Calculated properties

- alpha′-InAg3, [110], [001] shear strain component = +3.6%: PBEsol (remark: doubtful) energy difference ΔE with respect to the unstrained lattice 1.264 meV atom⁻¹
- ZrMn2O6 (P-31m), on the lattice of TiMn2O6: r2SCAN average nearest-neighbor distance ⟨d_NN⟩ 1.866 Å, average distance from the Zr site to its 6 nearest neighbors 2.049 Å
- Lu3BiO4Br4 (I4mm): rVV10 bulk modulus K 42 GPa
- tetragonal Co-Pt-Ni compound CoPt4Ni (P4/mmm), uniaxial strain ε = +0.75% along [100]: EAM (force field) energy difference ΔE with respect to the unstrained lattice 0.439 meV atom⁻¹, uniaxial stress (tension positive) 1.359 GPa
- orthorhombic Mo-Nb-Pd compound MoNbPd4 (Pmmm): r2SCAN+SOC atomic volume 15.2 Å3/atom
- tetragonal lithium silver iodide LiAg3I4 (I-42m), +3% biaxial (001) strain at constant perpendicular cell length: PBEsol energy difference ΔE with respect to the unstrained lattice 9.399 meV atom⁻¹, mean in-plane normal stress in the tension-positive convention 1.418 GPa
- orthorhombic TiGeSi2O8 (Immm), +1.6% biaxial (001) strain at constant perpendicular cell length: MACE-MPA-0 (machine-learned potential) energy difference ΔE with respect to the unstrained lattice 10.12 meV atom⁻¹, mean in-plane normal stress in the tension-positive convention 10.74 GPa
- tetragonal Sc-Au-Cu-Ag compound Sc4Au4Cu3Ag (I4mm): r2SCAN average DOS within approximately ±0.4 eV of the Fermi level 0.339 states/eV per atom, ω_max(Γ) of the simulation cell 255.0 cm^-1, mixing energy relative to ScAuAg and ScAuCu in the P4/mmm structure 9.222 meV atom⁻¹
- orthorhombic barium strontium cadmium arsenide BaSrCdAs2 (Cmc2_1), -3% biaxial (001) strain at constant perpendicular cell length: PET-OMat-S (machine-learned potential) (remark: without LO-TO splitting) ω_max(Γ) 184 cm^-1
- rhombohedral titanium zirconium tin selenide TiZrSnSe6 (R3): r2SCAN+rVV10 (remark: without LO-TO splitting) ω_max(Γ) 268 cm^-1
- NiAs-type TiS, [11-20], [1-100] shear strain component = +4.5%: vdW-DF2 (remark: without LO-TO splitting) ω_max(Γ) 304 cm^-1
- Al4GaN3O3 (Pmm2): HSE06 CBM effective mass 0.36 m0